{"compound": "CsF", "space_group": "Fm-3m", "system": "on the lattice of TlF", "method": "rVV10", "calculated energy gap [eV]": 5.09, "expt.": "unstrained CsF (rock salt, Fm-3m): band gap 9.8 eV (mostly low-temperature values)"}